Computed values

We ran r2SCAN+rVV10 on Ba₃P₄ (Fdd2) and found that its formation energy is -1.19 eV per atom.

We ran DFT (r2SCAN) on ZnGa₃Sb₃Te (Pmm2) and found that its formation energy is -0.29 eV per atom.

When NbVO5 (P4/n) is calculated with DFT (r2SCAN), the formation energy is -2.71 eV per atom.

When Cs₂ScInF₆ (Fm3̄m) is calculated with r2SCAN+rVV10, the formation energy is -3.34 eV per atom.

We ran DFT (r2SCAN) on NaY(PO4)F (C2/m) and found that its formation energy is -3.21 eV per atom.

We ran hybrid DFT (HSE06) on ScOF (I4/mmm) and found that its formation energy is -3.91 eV per atom.

We ran DFT (r2SCAN) on Rb₂U₃O₈(IO₃)₄ (P1̄) and found that its formation energy is -1.78 eV per atom.

When BaGaH5 (P63mc) is calculated with DFT (r2SCAN), the formation energy is -0.31 eV per atom.

When WO₂F₂ (Cmcm) is calculated with DFT-LDA, the formation energy is -2.69 eV per atom.

We ran r2SCAN+rVV10 on Mg(ClO₂)₂ (P2₁) and found that its formation energy is -0.74 eV per atom.

We ran DFT (PBEsol) on MgHf₂N₃ (P3̄m1) and found that its formation energy is -1.66 eV per atom.

We ran r2SCAN+rVV10 on AgBrF₄ (I4/mcm) and found that its formation energy is -1.08 eV per atom.

When RbTaCl₆ (C2/c) is calculated with r2SCAN+rVV10, the formation energy is -1.89 eV per atom. Experimentally, RbTaCl6 (phase not stated) has a formation enthalpy of -1363.9 kJ/mol, or -1.767 eV/atom (single crystal, 298 K).

We ran DFT (r2SCAN) on CuAl₂P₅ (Pmn2₁) and found that its formation energy is -0.38 eV per atom.

When defect chalcopyrite CdIn₂Te₄ is calculated with r2SCAN+rVV10, the formation energy is -0.47 eV per atom.

When Ti₄CoGa₅ (P4/mmm) is calculated with DFT (r2SCAN), the formation energy is -0.45 eV per atom.

We ran r2SCAN+rVV10 on KBaInBr4 (Cc) and found that its formation energy is -1.85 eV per atom.

When CaAl₄ (I4/mmm) is calculated with DFT (r2SCAN), the formation energy is -0.23 eV per atom.

When LuCu3Se2I2 (R3m) is calculated with hybrid DFT (HSE06), the formation energy is -0.87 eV per atom.

We ran r2SCAN+rVV10 on ThPSe (I4/mmm) and found that its formation energy is -1.67 eV per atom.

We ran DFT (r2SCAN) on Zr₂RuRhSb₂ (P4̄m2) and found that its formation energy is -0.90 eV per atom.

When CaNiO₃ (R3̄c) is calculated with DFT (r2SCAN), the formation energy is -1.81 eV per atom.

When Li₃P₂ (Immm) is calculated with DFT (PBEsol), the formation energy is -0.58 eV per atom.

When SrLaScO₄ (Cmc2₁) is calculated with DFT (r2SCAN), the formation energy is -3.56 eV per atom.